Calculated properties

Task: estimate the rev-vdW-DF2 result for Ga in place of one Ru atom 0.7 Å below the Ru(10-10) surface (remark: this method missed its lab check on pure metals).
Answer: substitution energy of Ga for Ru (Ga referenced to gas-phase GaH₃ minus 3/2 H₂, Ru to solid Ru) -2.70 eV and energy of the impurity at this site relative to the same kind of site 4.6 Å deep (negative means more stable here) -1.24 eV

Q: What does BEEF-vdW on rescaled rev-vdW-DF2 geometries give for F_Sc in ScSi(010) (Sc-terminated, top-plane site) (axes c < a < b, F relaxes off the site) (remark: the same calculation in rev-vdW-DF2 missed its lab check on pure metals; run without spin, though it may be magnetic; metastable, as the impurity lies over 1 eV lower away from the site)?
A: The substitution energy ΔE_sub (F source: HF gas minus 0.5 H₂, Sc sink: solid Sc) is 2.52 eV and the energy of the impurity at this site relative to the same kind of site 4.8 Å deep (negative means more stable here) is 0.08 eV.

Q: What does RPBE on rescaled rev-vdW-DF2 geometries give for a substitutional As impurity at a lattice site 4.3 Å beneath the (111) surface of Rh (remark: the same calculation in rev-vdW-DF2 missed its lab check on pure metals)?
A: The substitution energy of As for Rh (As referenced to gas-phase AsH₃ minus 3/2 H₂, Rh to solid Rh) is -0.33 eV.

Q: What does RPBE on rescaled rev-vdW-DF2 geometries give for one W atom filling a single Nb vacancy 4.1 Å beneath the Si-terminated (10-12) facet of NbSi₂ (remark: the same calculation in rev-vdW-DF2 missed its lab check on pure metals)?
A: The energy to replace one niobium atom with tungsten using the elemental solids as reservoirs is 0.72 eV.